Computed values

1. hydroxylated (101) surface of α-cristobalite SiO2, 4.9 OH nm⁻², all single silanols, reaction O-VOCl2* + H2O + H2O → O-VOCl(OH)* + HCl + H2O (co-reactant's ligand exchange; following O-H* + VOCl3 → O-VOCl2* + HCl; the grafted V is bonded to one O of the surface), periodic surface cell, 1.63 nm²: r2SCAN+rVV10 minimum possible magnitude of the imaginary frequency at the saddle point 34 cm-1
2. H-terminated Si(100)-(2×1) with one H per dimer atom, reaction Si-H* + BCl3 → Si-Cl* + BHCl2 (ligand's swap with surface hydrogen), slab area 1.18 nm² per cell: r2SCAN+rVV10 (remark: so low a frequency is only rough) lower limit on νi of the TS imaginary mode 151 cm-1